compound & symmetry & system & functional & total magnetic moment difference (cell with one vacancy minus perfect cell) [Bohr magnetons] \\
\hline
Cs20Li2Cu8GeNb8MoTe40 & #5 & V_Cu⁰ & r²SCAN & 0.00 \\
Fr3WAsSe3 & Pnma & neutral Se vacancy & r²SCAN & 0.00 \\
silver platinum iridium selenide (AgPt2IrSe6) & #162 & V_Ag⁰ & r2SCAN+rVV10 & 0.00 \\
magnesium hafnium titanium oxide (Mg2HfTiO6) & #73 & V_O⁰ & r2SCAN+U & 2 \\
titanium iridium oxide (Ti2IrO6) & #136 & V_O⁰ & r²SCAN & -1.99 \\
BaBAsO5 & #154 & V_B⁰ & r²SCAN & 1 \\
NiTeO3 & P6322 & neutral O vacancy & r2SCAN+U & 0.00 \\
FeAsO4 & #152 & V_O⁰ & r2SCAN+rVV10 & 0.00 \\
MnHf29N40 & Cm & neutral N vacancy & r²SCAN & 1 \\
lanthanum platinum silicide (LaPtSi) & #109 & V_La⁰ & r²SCAN & 0.00 \\
barium nickel oxide (BaNiO3) & #194 & V_O⁰ & r²SCAN & 2 \\
vanadium tungsten gallium boride (VW2Ga2B4) & #71 & v_Ga⁰ & r²SCAN & 0.00 \\
galena (PbS) & #225 & V_Pb⁰ & r2SCAN+rVV10 & 0.00 \\
Al12Zr35N25 & C2/m & neutral Al vacancy & GGA-PBEsol & 0.00 \\
barium scandium tungsten oxide (Ba2ScWO6) & #225 & V_O⁰ & r²SCAN & 1.66 \\
yttrium scandium oxide (YSc2O4) & #62 & V_O⁰ & r²SCAN & 0.01 \\